amorphous multicomponent oxide with In, Ga and Zn cations in a mole ratio of 1:1:4, Zn atom (bonded to 4 O; 3.36 Å from the defect) at an O vacancy (charge +2; the missing O was bonded to 4 Zn; nearest metals Zn at 2.0 Å, Zn at 2.1 Å, Zn at 2.2 Å, Zn at 2.8 Å and Zn at 3.3 Å) | LAK on r2SCAN geometries (remark: such values missed their lab check; a learned potential made the glass) | C_Q (e²qQ/h) of ⁶⁷Zn 16.5 MHz
amorphous InGaZnO4 (cooled at 270 K/ps), Zn atom (bonded to 5 O at 1.92 to 2.13 Å), defect-free, quenched sample 3 | r2SCAN with semicore states (remark: such values missed their lab check; a learned potential made the glass) | C_Q (e²qQ/h) of ⁶⁷Zn -24.8 MHz
In-Zn-O in the amorphous phase (In:Zn at. ratio 1:3), Zn atom (bonded to 4 O; 3.09 Å from the defect) at interstitial H (charge +1; as a hydroxyl; nearest metals Zn at 2.3 Å, In at 2.7 Å, Zn at 2.7 Å, Zn at 2.8 Å and In at 2.8 Å) | LAK on r2SCAN geometries (remark: such values missed their lab check; a learned potential made the glass) | C_Q (e²qQ/h) of ⁶⁷Zn 26.7 MHz
amorphous multicomponent oxide with In, Ga and Zn cations in a mole ratio of 5:1:6, Zn atom (bonded to 4 O; 3.95 Å from the defect) at interstitial H (charge +1; as a hydroxyl; nearest metals Zn at 2.5 Å, In at 2.6 Å, In at 2.7 Å, In at 3.1 Å and Ga at 3.2 Å) | LAK on r2SCAN geometries (remark: such values missed their lab check; a learned potential made the glass; the sign means little, as η is near 1) | C_Q (e²qQ/h) of ⁶⁷Zn 20.4 MHz
amorphous multicomponent oxide with In, Ga and Zn cations in a mole ratio of 2:1:3, Zn atom (bonded to 5 O; to 4 O without the defect; 3.22 Å from the defect) at an O vacancy holding one H (charge +1; as H on metal; the missing O was bonded to 2 In and 2 Zn; nearest metals In at 1.9 Å, Zn at 1.9 Å, In at 2.4 Å, Zn at 2.4 Å and Zn at 3.7 Å) | LAK on r2SCAN geometries (remark: such values missed their lab check; a learned potential made the glass) | C_Q (e²qQ/h) of ⁶⁷Zn -18.1 MHz
In-Zn-O in the amorphous phase (In:Zn at. ratio 1:1), Zn atom (bonded to 4 O; 3.16 Å from the defect) at interstitial H (charge +1; as a hydroxyl; nearest metals In at 2.5 Å, In at 2.7 Å, In at 2.7 Å, Zn at 2.8 Å and Zn at 2.9 Å) | LAK on r2SCAN geometries (remark: such values missed their lab check; a learned potential made the glass; includes a lasting rearrangement of the glass) | C_Q (e²qQ/h) of ⁶⁷Zn -14.3 MHz
amorphous multicomponent oxide with In, Ga and Zn cations in a mole ratio of 4:1:1, Zn atom (bonded to 4 O at 1.87 to 2.11 Å), defect-free, quenched sample 1 | LAK on r2SCAN geometries (remark: such values missed their lab check; a learned potential made the glass) | C_Q (e²qQ/h) of ⁶⁷Zn -31.3 MHz
amorphous multicomponent oxide with In, Ga and Zn cations in a mole ratio of 2:1:1, Zn atom (bonded to 4 O; 3.90 Å from the defect) at an O vacancy (charge 0; the missing O was bonded to 2 In and 2 Zn; nearest metals Zn at 1.6 Å, Zn at 1.9 Å, In at 2.1 Å, In at 2.5 Å and Ga at 3.4 Å) | HSE06 on r2SCAN geometries (remark: such values missed their lab check; a learned potential made the glass) | C_Q (e²qQ/h) of ⁶⁷Zn 14.4 MHz